| compound | symmetry | case | functional | remark | result | experiment |
|---|---|---|---|---|---|---|
| CeCoGeH | #129 | (110) biaxial strain, ε = -0.8% | r²SCAN | - | perpendicular strain ε$_{⊥}$ along the (110) normal 0.448 % | - |
| TiV$_{3}$Co$_{4}$Ge$_{4}$ | #6 | - | MACE-MPA-0 (machine-learned potential) | without LO-TO splitting | ω$_{max}$(Γ) 302 1/cm | - |
| MoWGe$_{4}$ | #65 | pressurized to 4 GPa | GGA-PBEsol | - | mean atomic volume 14.6 A^3/atom | - |
| V$_{2}$CrTi | #123 | - | HISS | - | mean density of states in a window of roughly ±0.2 eV centred on E$_{F}$ 1.032 states/eV per atom; Fermi-surface average of v$_{F}$ 4.798 10⁵ m/s; C$_{11}$ 276.0 GPa; C$_{12}$ 164.7 GPa; C$_{13}$ 151.2 GPa; C$_{33}$ 308.4 GPa | - |
| Ga$_{4}$Al$_{4}$As$_{6}$BiSb | #6 | - | PET-OMAD-S (machine-learned potential) | - | enthalpy of formation -0.23 eV/atom | - |
| SnHg$_{3}$S$_{4}$ | #215 | (001) biaxial strain, ε = +2% | HSE | - | calculated band gap E$_{g}$ 0.94 eV | - |
| Li$_{2}$NiBr$_{5}$ | #8 | (010) biaxial strain, ε = -0.8% | HSE12 | - | calculated band gap E$_{g}$ 1.11 eV | - |
| NaRb$_{2}$Ag$_{3}$BiSb | #160 | - | GGA-PBEsol | - | electron band mass 0.25 m_e | - |
| SnS$_{2}$ | #14 | -3% biaxial strain in (100), no Poisson relaxation | HSE06+D3 | - | calculated band gap E$_{g}$ 3.02 eV | unstrained SnS2 (berndtite, P-3m1): band gap 2.1 eV |
| Co$_{5}$Pt$_{4}$ | #139 | - | PET-OMat-S (machine-learned potential) | - | Hill-averaged shear modulus G$_{H}$ 93.22 GPa; VRH Young's modulus 231.8 GPa; C$_{11}$ 293.2 GPa; C$_{12}$ 58.19 GPa; C$_{13}$ 106.8 GPa; C$_{33}$ 225.0 GPa | - |
| WPt$_{5}$ | #123 | pressurized to 16 GPa | rSCAN | - | mean density of states in a window of roughly ±0.2 eV centred on E$_{F}$ 1.071 states/eV per atom | - |
| fcc Ag | - | +1.5% biaxial strain in (110), no Poisson relaxation | GGA-PBEsol | - | mean density of states in a window of roughly ±0.2 eV centred on E$_{F}$ 0.268 states/eV per atom; Fermi-surface average of v$_{F}$ 14.07 10⁵ m/s; E$_{strain}$ 5.716 meV atom⁻¹; average in-plane normal stress (+ tensile, − compressive) 3.617 GPa | - |
| Li$_{3}$NpO$_{4}$ | #69 | - | GGA-PBEsol | - | unit cell dimension a 6.277 Å; lattice parameter b 8.236 Å; length of lattice vector c 12.76 Å; crystal density 6.480 g/cc; avg. NN distance r$_{NN}$ 2.040 Å | - |
| Hf$_{2}$MnNi$_{2}$ | #71 | - | LDA | - | magnetic moment 0.59 Bohr magnetons per atom | - |
| ZnGeP$_{2}$ | #39 | - | GGA-PBEsol | doubtful: the gap is so narrow that the bands may be crossed or inverted | calculated band gap E$_{g}$ 0.13 eV | ZnGeP2 (I-42d): band gap 2.2 eV |
| MoFeCoGe | #216 | - | RPA@PBEsol | doubtful: it includes the strain energy of another functional's geometry | enthalpy of formation 0.05 eV/atom | - |
| La2Pt5Si2 | P4/mmm | - | PET-OMat-S (machine-learned potential) | - | Hill-averaged shear modulus G$_{H}$ 26.45 GPa; VRH Young's modulus 74.10 GPa; C$_{11}$ 168.6 GPa; C$_{12}$ 75.03 GPa; C$_{13}$ 117.5 GPa; C$_{33}$ 193.1 GPa | - |
| Ba4Hf3TiO11 | P4mm | - | MACE-MPA-0 (machine-learned potential) | - | Hill-averaged shear modulus G$_{H}$ 77.56 GPa; VRH Young's modulus 195.0 GPa; Poisson's ratio (Voigt–Reuss–Hill average) 0.257; isotropic aggregate V$_{P}$ 5.656 km s⁻¹; isotropic aggregate V$_{S}$ 3.233 km s⁻¹; Debye temperature derived from elastic moduli 429.8 K | - |
| Zr$_{2}$NbSnS$_{8}$ | #10 | - | rVV10 | - | calculated band gap E$_{g}$ 0.00 eV | - |
| Rh$_{7}$Zn | #225 | - | N12 | - | enthalpy of formation -0.09 eV/atom | - |
| NdOI | #129 | - | LDA+U | - | highest spin moment of any atom 0.956 μ_B | - |
| Sr3Mg3SeTeS4 | C2 | - | HSE | - | calculated smallest direct gap 2.920 eV | - |
| C6H18AlCl3N2 | Pnma | +2% uniaxial strain along [100] | HSE06+D3 | - | electron band mass 1.14 m_e | - |
| C$_{2}$HgN$_{2}$Se$_{2}$ | #12 | pressurized to 0.5 GPa | GLLB-SC | - | calculated band gap E$_{g}$ 3.09 eV | - |
| wurtzite CdS | #186 | +0.5% [1$\bar{1}$00] uniaxial strain | HSE | - | mean transverse strain ε$_{trans}$ -0.187 % | - |
| SrAgPb | #189 | - | r2SCAN+SOC | - | enthalpy of formation -0.44 eV/atom | - |
| C$_{18}$H$_{10}$S$_{4}$ | #2 | pressurized to 6 GPa | HSE06+D3 | - | mean atomic volume 9.6 A^3/atom | - |
| Y$_{5}$Ti$_{3}$N$_{8}$ | #166 | +1.6% [1$\bar{1}$00] uniaxial strain | r²SCAN | - | unit cell dimension a 6.614 Å; length of lattice vector c 16.07 Å; crystal density 5.783 g/cc; avg. NN distance r$_{NN}$ 2.265 Å; minimum distance from Y to its nearest neighbors 2.320 Å; longest Y–neighbour distance in the first coordination sphere 2.441 Å | - |
| CoNiCu$_{5}$ | #8 | - | r²SCAN | - | enthalpy of formation 0.09 eV/atom | - |
| HfNb2WC3 | R3m | at 3 GPa | r²SCAN | - | relative volume change -1.070 % | - |
| Mo$_{3}$Co$_{2}$NiSi$_{3}$ | #156 | +2% strain along [1$\bar{1}$00], no Poisson relaxation | HSE | - | mean density of states in a window of roughly ±0.2 eV centred on E$_{F}$ 0.413 states/eV per atom; E$_{strain}$ 4.241 meV atom⁻¹; uniaxial stress (tension positive) 4.818 GPa | - |
| L12 PtNi$_{3}$ | #221 | [110], [001] shear strain component = +2.4% | GGA-PBEsol | - | mean density of states in a window of roughly ±0.2 eV centred on E$_{F}$ 1.632 states/eV per atom; Fermi-surface average of v$_{F}$ 2.510 10⁵ m/s; electron spin polarization in an energy window around E$_{F}$ -61.12 %; highest spin moment of any atom 0.680 μ_B; E$_{strain}$ 2.972 meV atom⁻¹; tangential stress 3.424 GPa | - |